First-principles data

amorphous InGaZnO4 with 6.9 OH per nm², reaction O-H* + O-MoF5* → (O)2MoF4* + HF (later ligand exchange; following O-H* + MoF6 → O-MoF5* + HF; the grafted Mo is bonded to one O and one OH of the surface), 1.16 nm² cell | r2SCAN+rVV10 (remark: one patch of a glass that a learned potential made) | d(H–F) at the TS (bond formed) 1.25 Å | TS bond length of the O–H bond that is cleaved 1.12 Å | TS bond length of the Mo–F bond that is cleaved 2.30 Å | lower-bound estimate of the transition structure's imaginary frequency 528 cm-1
amorphous SiO2 with 4.1 OH per nm², reaction C6H4N3* + H* → benzotriazole at a full inhibitor layer of benzotriazole (bound by benzotriazole + OH* → C6H4N3* + H2O; 2.1 per nm²), 1.45 nm² cell | r2SCAN+rVV10 (remark: one patch of a glass that a learned potential made; the saddle covers only part of the step; the slab has a lower form) | d_TS(H–N) of the bond formed in the reaction 1.19 Å | d_TS(O–Si) of the bond formed in the reaction 2.20 Å | d_TS(O–H) of the bond cleaved in the reaction 1.27 Å | d_TS(N–Si) of the bond cleaved in the reaction 1.87 Å | lower bound on the imaginary frequency along the reaction coordinate at the transition state 638 cm-1 | ZPE contribution to the barrier height -0.11 eV